First-principles data

## Ag₄SO (space group P4̄3m)
HSEsol results
remark: doubtful: it includes the strain energy of another functional's geometry
Ag₂O–Ag₂S mixing energy (Pn3̄m endmembers as reference): -17.08 meV atom⁻¹

## Ag₈S₃O (space group F4̄3m)
PBE results
remark: doubtful: the cell and its end members may not have kept one structure
Ag₂O–Ag₂S mixing energy (Pn3̄m endmembers as reference): 26.76 meV atom⁻¹

## Ag₈SO₃ (space group F4̄3m)
PBE+D3(BJ) results
remark: doubtful: it includes the strain energy of another functional's geometry
Ag₂O–Ag₂S mixing energy (Pn3̄m endmembers as reference): 21.81 meV atom⁻¹